Computed values

Formula  Theory  Remark  Result
Al diffusion in bulk Rh  DFT-PBEsol  the same calculation in r2SCAN missed its lab check  E(substitutional Al) − E(most stable Al state there) 0.00 eV; energy difference between the substitutional Al–vacancy pair on Rh sites and the most stable state of Al there 2.01 eV
grain boundary diffusion of Al along the Σ7 (321)[-111] symmetric tilt boundary in fcc Cu  RPBE  the same calculation in r2SCAN missed its lab check  E(substitutional Al) − E(most stable Al state there) 0.00 eV; energy difference between the substitutional Al–vacancy pair on Cu sites and the most stable state of Al there 0.27 eV; relative stability of the Al interstitial/interstitialcy (energy above the lowest-energy Al state there) 0.46 eV
Al grain-boundary diffusion in fcc Ir along the Σ5 (210)[001] symmetric tilt boundary  RPBE  the same calculation in r2SCAN missed its lab check  E(substitutional Al) − E(most stable Al state there) 0.00 eV; energy difference between the substitutional Al–vacancy pair on Ir sites and the most stable state of Al there 1.21 eV; relative stability of the Al interstitial/interstitialcy (energy above the lowest-energy Al state there) 0.95 eV
Al diffusion in bulk hcp Ru  RPBE  the same calculation in r2SCAN missed its lab check  E(substitutional Al) − E(most stable Al state there) 0.00 eV; energy difference between the substitutional Al–vacancy pair on Ru sites and the most stable state of Al there 2.46 eV